Simulation summary

Within ωB97X-D3(BJ), gaseous SiCl3(OH)⁻ (doublet, anion of: trichloro(hydroxy)silane) is found to have a largest angle subtended at Si by Cl and O of 107 deg.
Within ωB97X-D3(BJ), gaseous SiCl3(OAc) (name: (acetato)trichlorosilane) is found to have a largest angle subtended at Si by Cl and O of 155 deg and an oxygen–silicon–oxygen angle of 50 deg.
gaseous SiCl3(OSiMe3)⁺ (doublet, cation of: trichloro(trimethylsiloxy)silane) was studied in ωB97X-D3(BJ), where its largest Cl-Si-O angle (at the central atom) equals 108 degrees.
gaseous SiCl3(OCH2CF3)⁺ (doublet, cation of: trichloro(2,2,2-trifluoroethoxy)silane) was studied in ωB97X-D3(BJ), where its largest angle subtended at Si by Cl and O equals 106 deg.
Within ωB97X-D3(BJ), gaseous SiCl3(OiPr)⁻ (doublet, anion of: trichloro(isopropoxy)silane) is found to have a largest angle subtended at Si by Cl and O of 104 deg.